Simulation summary

| crystal | space group | case | method | remark | result |
|---|---|---|---|---|---|
| reaction MoO2Br2(g) + 3/2 N2H4(g) → Mo(s) + 3/2 N2(g) + 2 HBr(g) + 2 H2O(g) | - | - | r²SCAN+rVV10//rev-vdW-DF2 | this method missed its lab check, putting depositions too far uphill | electronic energy of reaction 0.37 eV; free energy of reaction, ΔGr, at 200 °C and a partial pressure of 1 bar for each gas -1.94 eV; free energy of reaction, ΔGr, at 300 °C and a partial pressure of 1 bar for each gas -2.35 eV; free energy of reaction, ΔGr, at 400 °C and a partial pressure of 1 bar for each gas -2.75 eV |
| the aqueous conversion of [Sb(C4H4O6)(OH)(H2O)2] (square pyramidal, singlet, ligand bound by 1 alcohol O and 1 carboxyl O, protonated at alcohol O and carboxyl O) to [Sb(C4H4O6)(OH)(H2O)] (seesaw, singlet, ligand bound by 1 alcohol O and 1 carboxyl O, protonated at alcohol O and carboxyl O) | - | balanced by liquid water; ligand, in any protonation state: L-tartrate | ωB97M-V/SMD//B3LYP-D4 with 12 explicit outer waters and a learned potential's vibrations | not checked against measurements; unsure by about 10 kJ/mol | change in standard Gibbs free energy at 25 °C 3.0 kJ/mol |
| SiBrCl* on Si-terminated t-WSi2(112) | - | - | optB88-vdW//rev-vdW-DF2 | the same calculation in rev-vdW-DF2 missed its lab check | E_form using HCl, SiH4, HBr and H2 gases as references -2.48 eV |
| H-terminated Si(100)-(2×1), one H per dimer atom | - | etch step H2O2(g) → H2O (near the surface, with no covalent bond to it) + O (on a further Si and a further Si), with the surface's Si-Si parted (the first reaction of H2O2 near the Si-Ge back bond of (*Ge)2(*GeH)SiH; Ge in place of three of the site's Si neighbours), simulation cell with a 1.18 nm² cross-section parallel to the surface | RPBE//r²SCAN+rVV10 | not checked against measurements | adsorption energy before reaction (negative if bound) 0.15 eV; reaction energy ΔEr from the isolated reactants to the product -3.95 eV |
| the gas-phase dissociative electron attachment e⁻ + HfCp2F2 → HfCpF2⁻ + Cp | - | - | r²SCAN-D4//ωB97X-D3(BJ) | not checked against measurements | thermochemical threshold at 0 K 3.41 eV |
| amorphous SiO2 with 4.1 OH per 100 Å² of surface | - | reaction OH* + Hthd → thd* + H2O (Hthd = 2,2,6,6-tetramethyl-3,5-heptanedione (enol)), cell footprint 1.45 nm² | HSE06-D3(BJ)//r²SCAN+rVV10 | not checked against measurements; one patch of a glass that a learned potential made; the slab has a lower form | final-state energy with products adsorbed, relative to reactants at infinite separation -0.67 eV; reaction energy to the fully separated products, referenced to the separated reactants -0.32 eV; desorption energy of the gaseous by-product 0.35 eV |
| monoclinic hafnia | - | Si_Hf–Cu_i, ground-state structure at each charge state q | DFT-r2SCAN | not checked against measurements | min eig(Pij), elastic dipole tensor, q = +1, EF − E_VBM = 0 (positive for expansion) -12.8 eV; elastic dipole tensor, middle principal component, q = +1, EF at VBM, positive if the defect expands the lattice -0.4 eV; highest principal component of the elastic dipole tensor, P_max (charge state +1, Fermi level at the valence band maximum, positive for expansion of the host) 10.1 eV |
| ZnInGaO4 | R3m | Mg on Zn's site, ordered model, neutral, 1e20 defects/cm³, averaged over directions | r²SCAN + T-matrix and Boltzmann transport | this method missed its lab check; the real, disordered material conducts heat much less well | lattice thermal conductivity at 300 K with a boundary scattering length of 20 nm 5.38 W/(m·K); lattice thermal conductivity at 300 K with a boundary scattering length of 100 nm 9.59 W/(m·K); lattice thermal conductivity at 300 K with a boundary scattering length of 1000 nm 16.5 W/(m·K) |
| Gd-doped wurtzite AlN with Gd on 33.3% of cation sites | - | (0001) film, εxx = εyy = 0%, single SQS cell (Al32Gd16N48) | DFT (LDA) | not checked against measurements | lattice constant a 3.327 Å; c lattice parameter 5.176 Å |
| the gas-phase dissociative ionization e⁻ + WCl2(OH) → WCl(OH) + Cl⁺ + 2 e⁻ | - | - | r²SCAN-D4//ωB97X-D3(BJ) | not checked against measurements; a ground state's spin is unsure | thermochemical threshold at 0 K 17.78 eV |
| O vacancy near the interface of HfO2 on SiO2 on Si(110) | - | site bound to 3 Hf in a-HfO2, 0.9 Å away from interface 2, the first between SiO2 and HfO2 | DFT-HSE06 | one site in one model; a metastable level; a lower structure may be missing; this method missed its lab check; includes rebonding | ΔQ = (Σ mi ΔR_i²)^½ between charge states +2 and +1 24.3 amu^½ Å |
| 4H-SiC | P63mc | N on C's site next to a vacancy of C, 4H polytype, charge 0, spin 1/2, on the hexagonal site of C and the quasi-cubic site of C, about Cs symmetry | r²SCAN on HSE06 geometries | - | total spin population on the C atoms 0.36 electrons; total spin population on the N atoms -0.01 electrons; total spin population on the Si atoms 0.65 electrons |
| tungsten | No. 229 | under [111] uniaxial tensile stress | DFT-r2SCAN | - | elastic strain energy per atom under a tensile strain of 1% 2.0 meV per atom; elastic strain energy per atom under a tensile strain of 2.5% 11.6 meV per atom; elastic strain energy per atom under a tensile strain of 5% 41.8 meV per atom; elastic strain energy per atom under a tensile strain of 7.5% 87.3 meV per atom; elastic strain energy per atom under a tensile strain of 10% 143.8 meV per atom; elastic strain energy per atom under a tensile strain of 12.5% 208.6 meV per atom |
| gas-phase reaction Ta(tBu)F4 → TaF4 + tBu | - | - | a collision-limit estimate on ωB97M(2)//PBE0-D3(BJ) | not checked against measurements | upper limit of log10 k∞ (k∞ in s⁻¹) at 200 °C -9.0; upper limit of log10 k∞ (k∞ in s⁻¹) at 300 °C -4.0; upper limit of log10 k∞ (k∞ in s⁻¹) at 400 °C -0.5 |
| amorphous Si40C44H60 (SiC:H, [H] = 42 at.%) | - | reaction Si-CH3 + HF → Si-F + CH4 of one molecule with one Si-CH3 bond, at one 1.88 Å bond picked for a low transition state, with the attacked Si bonded to 2 C and 2 Si, and the leaving C to 3 H and 1 Si at angles of 108°, 109° and 114° to the bond | r²SCAN on r²SCAN+rVV10 geometries | barely checked against measurements; the glass is a bond-switching model; probably about 0.2 eV too low, to judge by coupled cluster on molecules | saddle-point energy (isolated molecule + pristine glass taken as zero) 1.34 eV; reaction barrier measured from the molecule's most stable state beside the bond 1.43 eV |
| Cu(111) (clean surface) | - | Ga atom (bonded to C, and to 3 Cu of the surface) of intact adsorbed GaMe, θ = 1.14 nm⁻² | r²SCAN ΔSCF on r²SCAN+rVV10 geometries | not checked against measurements | core-level Ga 2p3/2 binding-energy shift (relative to Ga bonded to C in gaseous GaMe, after adding the adsorbate-free surface's work function) -2.95 eV; initial-state part of the Ga 2p3/2 shift (relative to Ga bonded to C in gaseous GaMe, after adding the adsorbate-free surface's work function) 1.25 eV; final-state (screening) part of the Ga 2p3/2 shift (relative to Ga bonded to C in gaseous GaMe, after adding the adsorbate-free surface's work function) -4.20 eV |